Simulation summary

At the r²SCAN+rVV10 level, Na2SnGeP2 (Pmc21) shows a total magnetic moment per atom of 0.0 μ_B/atom.
According to hybrid DFT (HSE06), AgBi2O6 (C2/m) has a calculated band gap of 1.1 eV.
At the DFT (r2SCAN) level, Zr3Re5Os (R-3) shows a bulk modulus of 268 GPa.
According to DFT (r2SCAN), Na3GaP2 (Ibam) has a total magnetic moment per atom of 0.0 μ_B/atom.
At the r²SCAN+U level, manganese metavanadate (C2/c) shows a bulk modulus of 54 GPa.
According to DFT (r2SCAN), ordered Sr0.5Ca0.5O (R-3m) has a mass density of 4.30 g/cm³, an energy relative to competing phases of 28 meV/atom and an energy of cohesion of 5.46 eV atom⁻¹.
According to r²SCAN+rVV10, the (100) surface of BaAg2SiS4 (I222) has a γ_surf of 0.5 J m-2.
According to DFT (r2SCAN), Co2MnN3 (Imm2) has a bulk modulus of 164 GPa.
According to hybrid DFT (HSE06), MgSnS3 (Cmc21) has a calculated band gap of 2.5 eV.
At the DFT (r2SCAN) level, the (0 1 0) surface plane of Sc2GaAs (Cmcm) shows a γ_surf of 0.8 J m-2.
At the DFT (r2SCAN) level, the (2-1-12) surface plane of ZrSn2O6 (P-31m) shows a γ_surf of 1.4 J m-2.
According to r²SCAN+rVV10, BiPd3Te3 (P3m1) has a volume per atom of 23 Å^3/atom.
At the the Bethe-Salpeter equation (on r²SCAN's bands) level, InGeAsO6 (P-31c) shows a BSE binding energy of the lowest singlet exciton of 0.235 eV, an energy separation from S_1 to the first bright excitonic state of 0.000 meV, an E(first non-dark singlet) − E(S_1) of 0.000 meV, a total oscillator strength of the lowest bright exciton of 0.23 per nm³, an oscillator strength of the first bright exciton along its strongest polarization direction of 0.7 per nm³ and an E(S_1) − E(T_1) of 24.7 meV.
At the DFT (r2SCAN) level, the neutral V(S) defect in NiTh2S4 (P2_1) shows a change in total supercell magnetisation on introducing a vacancy of 0.00 μB.
At the r²SCAN+rVV10 level, RbPaO3 (Pm-3m) shows a formation energy of -3.4 eV atom⁻¹.
At the DFT (r2SCAN) level, CuAu2Hg2 (Cmmm) shows a total magnetic moment per atom of 0.0 μ_B/atom.
Experiment gives AuAl (monoclinic B31, P21/m) a density of 10.7 g/cm³. According to DFT (r2SCAN), AuAl (Pnma) has a mass density of 10.80 g/cm³, an energy relative to competing phases of 4 meV/atom, an energy of cohesion of 3.90 eV atom⁻¹ and a DOS at E_F of 0.23 per eV per atom.
According to DFT (r2SCAN), Pt2GaGe (Pmn2_1) has a calculated band gap of 0.0 eV.
At the DFT (r2SCAN) level, Cs2BaSrH6 (P2_1/c) shows a volume per atom of 25 Å^3/atom.
At the DFT (r2SCAN) level, the H(i) defect in Pt3Sn5Ge (I-4m2) shows an E_b of one added H atom of -0.60 eV, a relaxation volume of one H interstitial of 6.8 Å3 and a change in total cell magnetisation on addition of one hydrogen atom of 0.00 μB.
As measured, Bi2O3 (P21/c) has a cohesive energy of 1735.6 kJ/mol (298 K, standard enthalpy of atomisation). As measured, Bi2O3 (monoclinic, P21/c) has a density of 9200 kg/m³. At the DFT (r2SCAN) level, Bi2O3 (Ia-3) shows a mass density of 9.02 g/cm³, an energy relative to competing phases of 114 meV/atom and an energy of cohesion of 3.79 eV atom⁻¹.
In the lab, CoO (cubic, Fm-3m) shows a shear modulus of 71.3 GPa (single crystal, 298 K, Hill average from single-crystal moduli) and a Young's modulus of 186 GPa (293 K, polycrystal average from single-crystal data). At the r²SCAN+U level, wurtzite CoO (P63mc) shows a rigidity modulus of 35 GPa and an elastic modulus of 97 GPa.
According to DFT (r2SCAN), the (2 1 0) surface plane of Zr2Sn (Pnma) has a γ_surf of 1.3 J m-2.
According to hybrid DFT (HSE06), Ag2Ga2AlO5(OH) (P21/m) has a calculated smallest direct gap of 2.93 eV and a bandgap calculated with spin–orbit coupling (SOC) of 2.88 eV.